With r²SCAN+D4, we obtain for orthorhombic Si$_2$(CN$_2$)N$_2$ (space group Aea2) a ρ of 2.25 g/cm^3 and a formation energy ΔE$_{cp}$ relative to the most competing phases of 99 meV per atom.
With r²SCAN+rVV10, we obtain for RaZrO3 (space group Pm-3m) an atomic volume of 15 Å³/atom.
With r2SCAN meta-GGA, we obtain for CsNaHfO3 (space group I4mm) (remark: without LO-TO splitting) a highest phonon wavenumber at q = 0 (without LO–TO splitting) of 709 cm⁻¹.
With r²SCAN+rVV10, we obtain for hexagonal antiperovskite Ba$_3$SbN (space group P6$_3$/mmc) a ρ of 5.59 g/cm^3, a formation energy ΔE$_{cp}$ relative to the most competing phases of -147 meV per atom and an E$_{coh}$ per atom of 3.99 eV/atom.
Calculations on rhombohedral K$_2$AgCoF$_6$ (space group R-3) with r²SCAN+rVV10 yield a highest Γ-point phonon frequency without LO–TO splitting of 558 cm⁻¹, a position of the strongest Raman peak of 530 cm⁻¹, an absolute Raman efficiency of the dominant line at wavenumbers greater than 50 cm⁻¹ of 6720.9 10⁻⁹ per cm and steradian, a total Raman dS/dΩ (non-LO modes with ω > 50 cm⁻¹) of 10502.0 10⁻⁹ per cm and steradian and a contribution of the strongest Raman mode to the total peak area above 50 cm⁻¹ (without longitudinal optical modes) of 64 %.
Calculations on orthorhombic Li$_4$Pt$_3$Bi$_3$ (space group Imm2) with r2SCAN meta-GGA yield an atomic volume of 19 Å³/atom.
With r2SCAN meta-GGA, we obtain for Ba6AgInN2 (space group Cm) a net spin moment of 0.1 μB/atom.
With phonons alone in PBEsol, at 300 K, we obtain for hexagonal ZrNbTlC (space group P-6m2) an electron mean free path at 300 K of 9.3 nm.
With DD-r²SCANH with spin-orbit coupling, we obtain for Na4CuAuSb2 (space group C2/m) a DD-r²SCANH E$_g$(min. direct) − E$_g$(fundamental) of 0.21 eV.
Calculations on trigonal Y$_4$ZrIn$_3$ (space group P-31m) with r2SCAN meta-GGA yield a net spin moment of 0.0 μB/atom.
With the Wannier-Mott model (on r²SCAN's masses and permittivity), we obtain for orthorhombic RbAu (space group P2$_1$2$_1$2$_1$) an a$_{exc}$ (Wannier-Mott) of 13.1 Å and an exciton binding energy E$_b$ (Wannier–Mott model) of 0.073 eV.
Calculations on trigonal AgLuTe$_2$ (space group P3m1) with r2SCAN meta-GGA yield a static k value of 15.